Formula  Symmetry  experiment  Functional  Cohesive energy [eV/atom]
cubic Nb  Im-3m, cubic  cohesive energy = 721.3 kJ/mol, or 7.476 eV per atom (atomization enthalpy at 298 K)  RPBE  6.39